At the r2SCAN meta-GGA level, Rh4CuIn3 (P4/mmm) shows a formation energy of -0.39 eV/atom.
According to r2SCAN meta-GGA, Sc2InSb (I-4m2, No. 119) has a formation energy of -0.70 eV/atom.
At the r2SCAN+rVV10 level, Yb2CdSe4 (Fd-3m, No. 227) shows a formation energy of -1.53 eV/atom.
At the r2SCAN meta-GGA level, TiAu2Zn2 (Cmcm, No. 63) shows a formation energy of -0.30 eV/atom.
At the r2SCAN meta-GGA level, Ca3Rh4In4 (I-43m, No. 217) shows a formation energy of -0.53 eV/atom.
At the r2SCAN meta-GGA level, Ce2Ru2In3 (Pnma) shows a formation energy of -0.59 eV/atom.
At the r2SCAN meta-GGA level, ScHf5Co6 (Cmmm, No. 65) shows a formation energy of -0.41 eV/atom.
At the r2SCAN+rVV10 level, C8H5ClN4 (P-1, No. 2) shows a formation energy of 0.05 eV/atom.
At the r2SCAN meta-GGA level, Na2Al2Si3O10·2H2O (Fdd2) shows a formation energy of -2.50 eV/atom. When it is measured, the formation enthalpy is -5718.6 kJ/mol for Na2Al2Si3O10(H2O)2, or -2.5769 eV/atom (natrolite, 298.15 K).
At the r2SCAN meta-GGA level, TlP4N7 (Pmn21, No. 31) shows a formation energy of -0.46 eV/atom.
At the r2SCAN+rVV10 level, C16H28CuN4O14 (P-1, No. 2) shows a formation energy of -0.61 eV/atom.
At the r2SCAN+rVV10 level, Cs2TeI2Br4 (I4/mmm, No. 139) shows a formation energy of -1.15 eV/atom.
According to r2SCAN meta-GGA, BaAu9Sb2 (R-3m, No. 166) has a formation energy of -0.19 eV/atom.
At the r2SCAN meta-GGA level, Sc2Ni15Ir2 (R-3m, No. 166) shows a formation energy of -0.16 eV/atom.
At the r2SCAN+rVV10 level, CaPbZnCl6 (P-31c, No. 163) shows a formation energy of -1.85 eV/atom.
At the r2SCAN meta-GGA level, Ba2Pd4ZnGa3 (P-4m2) shows a formation energy of -0.67 eV/atom.